Simulation summary

The band of the scissor of SiH2 bonded to two O (one mode per cell) at the reacting site after the step O-SiH2I* + H2O → O-SiH2(OH)* + HI (earlier: SiH2I2 binds at O-H and loses I as HI) on α-cristobalite SiO<sub>2</sub>(101) with a single-silanol density of 4.9 nm⁻² (1.6 nm² surface cell) was studied in rev-vdW-DF2 (remark: not checked against measurements; the product may have lower forms), where its infrared intensity (per cell, field normal to the surface) equals 84 km/mol.

The band of the As-H stretch of AsH2 bonded to Si (the lower in wavenumber of 2 such; one mode per cell) at the reacting site after the step AsH3(g) → AsH2* + H* (at the two atoms of one dimer (bare Si and bare Ge)) on clean Si(001)-(2×1) surface (2.4 nm² surface cell) was studied in DFT (PBEsol) (remark: not checked against measurements; the product may have lower forms), where its infrared intensity (per cell, field normal to the surface) equals 3.7 km/mol.

Within r2SCAN+rVV10, the band of the N-H stretch of hydrogen-bonded NH bonded to Hf and Si (one mode per cell) at the reacting site after the step N-H* + HfCp(NMe2)3 → N-Hf(C5H5)(NMe2)2* + HNMe2 on β-phase Si<sub>3</sub>N<sub>4</sub> (0001) surface with areal densities of 6.0 NH<sub>2</sub>/nm² and 6.0 NH/nm² (1.5 nm² surface cell) (remark: not checked against measurements; the product may have lower forms) is found to have an infrared intensity (per cell, field normal to the surface) of 42 km/mol.

Within DFT (PBEsol), the band of the O-H stretch of hydrogen-bonded OH bonded to two Al (one mode per cell) at the reacting site after the step O-MoF5* + H2O → O-MoF4(OH)* + HF (earlier: MoF6 binds at O-H and loses F as HF) on hydroxylated (0001) surface of α-Al<sub>2</sub>O<sub>3</sub> at a bridging OH coverage of 15.3 nm⁻² (1.4 nm² surface cell) (remark: not checked against measurements; the product may have lower forms; rough, from few k-points) is found to have an infrared intensity (per cell, summed over both in-plane directions) of 180 km/mol.

Within r2SCAN+rVV10, the band of the skeletal bend at C bonded to C and three F (mixed with the skeletal bend at C bonded to C and two O; antisymmetric C-F stretch of CF bonded to C and two F; the 2nd highest in wavenumber of 4 such; one mode per cell) at the reacting site after the step OH* + CF3COOH → O2CCF3* + H2O on hydroxylated (-111)-oriented monoclinic HfO<sub>2</sub> surface with 2.3 × 10¹⁴ terminal and 2.3 × 10¹⁴ bridging OH per cm² (1.3 nm² surface cell) (remark: not checked against measurements; the product may have lower forms) is found to have an infrared intensity (per cell, field normal to the surface) of 0.5 km/mol.

The band of the bend of GeH bonded to four Ge (2 modes per cell) at the reacting site after the step GeH3* → GeH* + H2(g) (at two bonded surface atoms (Ge-GeH3 and Ge-H)) on otherwise hydrogen-terminated Ge(110) surface (1.4 nm² surface cell) was studied in DFT (PBEsol) (remark: not checked against measurements; the product may have lower forms), where its infrared intensity (per cell, field normal to the surface) equals 1.3 km/mol.